AgHg2NbF6 (P-31m) by vdW-DF3-opt2 → E_f -2.19 eV/atom
CaPtCd (P-62m) by DFT (r2SCAN) → E_f -0.79 eV/atom
lithium calcium orthosilicate (I-42m) by DFT (r2SCAN) → static dielectric constant 9.2
BaSrBi6 (Fm-3m) by r2SCAN+rVV10 → magnetic moment 0.00 μB/atom
Nb2BAs (P63/mmc) by DFT (r2SCAN) → r2SCAN resistivity of a square wire of width 8 nm at 300 K 35.4 micro-ohm cm
ZnAl2GeN4 (I-4) by r2SCAN+rVV10 → magnetic moment 0.00 μB/atom
SrAu2Al2 (I4/mmm) by DFT (r2SCAN) → photon-energy span of the hyperbolic band 0.00 eV, CIE 1976 a,b chroma 3, CIELAB lightness 84, a* (redness/greenness) -3, b* 0.00, lowest principal plasma energy 4.61 eV
Ba2SrSi6 (P-3m1) by DFT (PBE) → magnetic moment 0.00 μB/atom
UReB4 (Cmmm) by DFT (r2SCAN) → calculated density 12.55 g/cm3, energy relative to the most stable decomposition products -25 meV atom⁻¹, D(E_F) 0.33 per eV per atom
Sr4YbS5 (I4/m) by DFT (r2SCAN) → magnetic moment 0.00 μB/atom
InGeSe (R-3m) by r2SCAN+rVV10 → calculated density 5.41 g/cm3, energy relative to the most stable decomposition products 6 meV atom⁻¹, cohesive energy 3.57 eV/atom
calcium silicon nitride (Pca21) by r2SCAN+rVV10 → magnetic moment 0.00 μB/atom
C15 ScFe2 by phonons alone in PBEsol, with the spins held in order, at 300 K → electron-phonon resistivity ρ_e-ph at T = 300 K 20.83 micro-ohm cm, electron MFP for e-ph scattering ℓ_e-ph(300 K) 7.2 nm
disilver tungstate (P31m) by DFT (r2SCAN) → E_f -1.35 eV/atom [observed: Ag2WO4 (phase not stated): formation enthalpy = -221.2 kcal/mol (298 K)]
Cs3TlCl4 (Fmm2) by hybrid DFT (HSE06) → calculated minimum direct band gap 4.97 eV
Li2Mg6Si3 (Immm) by DFT (r2SCAN) → solar absorptance α_s (flat surface) 44 %, −Re(ε)/Im(ε) at a wavelength of 300 nm 1.30, 300 nm reflectivity 72 %, luminous transmittance in daylight (10 nm film) 22 %, difference in reflectivity between polarization directions at a wavelength of 300 nm 3 points
Th2Pb (I4/mcm) by r2SCAN with the coupling to phonons → γ (r2SCAN) 6.76 mJ/(mol K²)
MgNi2Be4 (I4/mmm) by DFT (r2SCAN) → magnetic moment 0.00 μB/atom
Y2Tl3O2 (P4/nmm) by r2SCAN+rVV10, from the Fermi surface → average Drude plasma frequency 5.23 eV
LiAgGe2Te3 (Cm), gap: HSE06, wavelength: 589, thickness: 500 by DFT (r2SCAN) → calculated Kane parameter E_p for the transition across the lowest direct bandgap 1.52 eV
SrAl2I8 (P2/c) by r2SCAN+rVV10 → E_f -1.08 eV/atom
InZrS3Cl (P21/m) by r2SCAN+rVV10 → magnetic moment 0.00 μB/atom
aluminium triiodide (Imm2) by r2SCAN+rVV10 → magnetic moment 0.00 μB/atom
LiYRh4 (F-43m) by DFT (r2SCAN) → E_f -0.45 eV/atom